When monoclinic Sc3Au2AlZn3 [Cm] is calculated with DFT-r2SCAN, the mean distance from Zn to its 3 nearest neighbours is 2.546 Å and the mean distance from Al to its 3 nearest neighbours is 2.548 Å.